rev-vdW-DF2 gives cleavage of chlorine from surface-bound NiCl$_{2}$, with NiCl and Cl both staying adsorbed, on NiAl(100) terminated by aluminum (remark: it probably has a faster way to split) a Ni-Cl distance in the transition state (breaking bond) of 2.92 Å, a magnitude of the transition state's imaginary frequency (rigid slab) of 82 cm-1, a net Bader charge on the adsorbate in the transition state of -2.66 e and a zero-point correction to the forward barrier of -0.01 eV. rev-vdW-DF2 predicts that the reaction NiCl2* + SiH3* → NiCl* + SiH3Cl* on Ni/Si-terminated NiSi(010) (axes b < a < c) has a Ni-Cl distance in the transition state (breaking bond) of 3.27 Å, a Cl-Si distance in the transition state (forming bond) of 2.43 Å, a magnitude of the transition state's imaginary frequency (rigid slab) of 64 cm-1, a net Bader charge on the adsorbate in the transition state of -1.24 e and a zero-point correction to the forward barrier of -0.02 eV.